When the dication [Sn(NH3)3(H2O)2]²⁺ in water (roughly square pyramidal, singlet) is calculated with B3LYP-D4/C-PCM with no outer waters, the shortest bond length from Sn to ammonia is 2.311 Å, the longest bond length from Sn to ammonia is 2.375 Å, the shortest Sn–O(water) distance is 2.794 Å and the max. tin–water bond length r(Sn–O_w) is 2.808 Å.